Calculated properties

| Compound | Symmetry | Method | Js [T] | Spin polarisation P(EF) [%] |
|---|---|---|---|---|
| SnSc4SiN | No. 63 | DFT-r2SCAN | 0.061 | 50 |